Within MACE-MPA-0+D3(BJ) (machine-learned potential), ordered AlSe0.5S0.5 (P3m1, #156) is found to have an enthalpy of formation of -0.77 eV/atom.

Within MACE-MPA-0 (machine-learned potential), Ca6CP2Te (P4/mmm, #123) is found to have an enthalpy of formation of -0.38 eV/atom.

Within r²SCAN, BaPd2Bi2 (P4/mmm, #123) is found to have an enthalpy of formation of -0.57 eV/atom.

La8N4Te3Se3 (Pm) was studied in MACE-MPA-0 (machine-learned potential), where its enthalpy of formation equals -1.77 eV/atom.

Within vdW-DF, InAl2Sb3 (Cm, #8) (50% unlike-species pairs, Cm ordering) (remark: doubtful: it includes the strain energy of another functional's geometry) is found to have an enthalpy of formation of -0.23 eV/atom.

LiPbTiH6 (F-43m) was studied in DFT-LDA (remark: doubtful: it includes the strain energy of another functional's geometry), where its enthalpy of formation equals -0.03 eV/atom.

Within GGA-PBE, InGa2AlP4 (Pm) is found to have an enthalpy of formation of -0.41 eV/atom.

Within r²SCAN, Zn3SSe2 (I-4m2) is found to have an enthalpy of formation of -0.88 eV/atom.